Compound  Space group  Theory  Atomic volume [Å^3/atom]
monoclinic In₅Sn  C2/m, no. 12  DFT-PBEsol  25.8
C14 Be₂V  P6₃/mmc, no. 194  DFT (r2SCAN)  9.6